tetragonal MoNb₄ (No. 87); DFT (r2SCAN); lattice parameter along the a axis: 7.346 Å; lattice constant c: 3.240 Å; density ρ: 8.883 g/cc; average nearest-neighbour interatomic distance: 2.786 Å; distance from niobium to the closest atom in its first coordination shell: 2.786 Å; longest Nb bond length in the first coordination shell: 3.345 Å
monoclinic Cu₄SiGeTe₆ (No. 8); DFT (r2SCAN); average distance from the Te site to its 4 nearest neighbors: 2.581 Å